Computed values

AlSiS (space group R-3m, rhombohedral) was studied in r²SCAN+rVV10 (remark: without LO-TO splitting), where its maximum zone-center phonon frequency (no LO-TO splitting) equals 525 cm^-1.

pyrochlore Tl2Mn2O7 was studied in r²SCAN+U, where its cell volume per atom equals 11.1 Å^3/atom.

Within r2SCAN meta-GGA, Mg2AlO2(BO3) (space group Pbam, orthorhombic) (temperature: 300 K) is found to have a κL of 19 W m-1 K-1, a monoisotopic lattice thermal conductivity of 20 W m-1 K-1, a lattice thermal conductivity at a crystallite size of 100 nm of 14 W m-1 K-1, a thermal diffusivity α (lattice only) of 6.6 mm²/s, a CV per unit volume of 2.94 MJ/(m³ K) and an anharmonic phonon linewidth as a percentage of phonon frequency (weighted by heat capacity) of 0.99.

Zn2MnF6 (space group R3) was studied in r²SCAN+U and HSE06 (remark: signs depend on the cell's orientation), where its e11 coefficient equals 0.04 C m⁻², its e14 coefficient equals 0.16 C m⁻², its e15 coefficient equals -0.06 C m⁻², its e22 coefficient equals -0.10 C m⁻², its e31 coefficient equals 0.11 C m⁻² and its e33 coefficient equals 0.22 C m⁻².

Within r²SCAN+rVV10, K2CuP (space group Cmcm, orthorhombic) is found to have an average self-force constant of K of 32 N/m, an average self-force constant of Cu of 93 N/m and an average self-force constant of P of 114 N/m.

Within r²SCAN+U and HSE06, melilite Sr2CoGe2O7 is found to have a vibrational frequency with the highest IR intensity of 703 cm^-1, an integrated molar absorption coefficient of the strongest IR band of 1486 km/mol, a total infrared absorption intensity of 5990 km/mol and a highest longitudinal-optic (LO) polar mode frequency of 863 cm^-1.

Ca3SeF3 (space group R-3) was studied in r2SCAN meta-GGA, where its highest longitudinal-optic (LO) polar mode frequency equals 407 cm^-1.

Within r2SCAN meta-GGA, Al4SnO7 (space group Pmn21, orthorhombic) is found to have a powder SHG coefficient of 0.30 pm/V, a maximum second-order NLO coefficient d for co-polarized fundamental and SH waves of 0.61 pm/V and a Miller's rule coefficient Δ of 0.035 pm/V.

Within HSE06 with spin–orbit coupling, CaBiCuS3 (space group P21/m, monoclinic) is found to have a σ/τ (undoped, 600 K) of 9.3e-05 ×10¹⁸ per Ω m s and a σ/τ (undoped, 900 K) of 0.0065 ×10¹⁸ per Ω m s.

Within r2SCAN meta-GGA, La2MgO2Se2 (space group P-4m2) (remark: without LO-TO splitting) is found to have a maximum zone-center phonon frequency (no LO-TO splitting) of 482 cm^-1.

Within r2SCAN meta-GGA, YSc2AlS6 (space group R3, rhombohedral) is found to have a max. phonon frequency of 410 cm^-1, a zone-center wavenumber νLO of the highest longitudinal mode of 410 cm^-1, a DOS-weighted average phonon frequency ωav of 221 cm^-1, a Debye temperature from the mean lattice vibrational frequency of 423 K, a widest gap in the phonon density of states of 0 cm^-1 and a phonon zero-point energy EZP of 41.0 meV per atom.

Within HSE06 with spin–orbit coupling, holes in BiSbTe (space group Pnma, orthorhombic) is found to have a maximum power factor divided by relaxation time at 300 K of 7.9 ×10¹⁰ W/(m K² s), a maximum power factor divided by relaxation time at 600 K of 12 ×10¹⁰ W/(m K² s) and a maximum power factor divided by relaxation time at 900 K of 15 ×10¹⁰ W/(m K² s).

Within r2SCAN meta-GGA, kesterite Ag2ZnSnS4 (temperature: 300 K) is found to have a wavenumber below which vibrational modes carry 50% of the heat current of 30 cm^-1 and a wavenumber below which vibrational modes carry 90% of the heat current of 97 cm^-1.

NiCu (space group P63/mmc) was studied in r2SCAN meta-GGA (remark: without LO-TO splitting), where its maximum zone-center phonon frequency (no LO-TO splitting) equals 289 cm^-1.

Within r²SCAN+U, NaMnVO4 (space group Pnma) is found to have a mass-specific isochoric heat capacity at 298 K of 0.700 J/g·K.

LuTa3O9 (space group Pnma, orthorhombic) was studied in r2SCAN meta-GGA, where its one-dimensional r.m.s. amplitude of vibration of lutetium atoms at 0 K equals 0.031 Å, its one-dimensional r.m.s. amplitude of vibration of tantalum atoms at 0 K equals 0.026 Å and its one-dimensional r.m.s. amplitude of vibration of oxygen atoms at 0 K equals 0.053 Å.